Simulation summary

one adsorbed Pt atom on an Pd(111) substrate | PBEsol | shortest interatomic distance to Pd at the top of the lowest hopping barrier 2.47 Å | height above the topmost atom of the clean surface at the saddle point of the lowest-barrier hop 1.85 Å | Bader charge at the transition state of the lowest-barrier hop -0.14 e | adatom spin moment magnitude (Hirshfeld) at the lowest-barrier hopping saddle point 0.00 μ_B